Computed values

compound; space group; system; method; remark; net moment [μB per atom]
TaMoS3Te; P3m1; -2% biaxial strain in the (0001) plane; OFR2; -; 0.14
orthorhombic Mg5Ti3; Pmmm; -; SCAN; -; 0.52
trigonal Ni3Rh5Ir; P31m; -; DFT-LDA; doubtful: the smearing may have much effect on the result; 0.00
defect chalcopyrite Ga2MnSe4; -; -3.6% biaxial strain in the (001) plane, other dimensions held; DFT (r2SCAN); -; 0.71
cubic GaMgNiRu; F-43m; on the lattice of RuNiZnGa; DFT (PBEsol); -; 0.00
NiZn4Cu2; I4/mmm; on the lattice of NiAu4Cu2; DFT (r2SCAN); -; 0.00
tetragonal MnSi2; P4/mmm; -; rVV10; -; 0.16
tetragonal Ag4Ni4Ge; I4/mmm; -; HISS; doubtful: it relaxed to a cell whose proportions differ from the given one's by over 8%; 0.44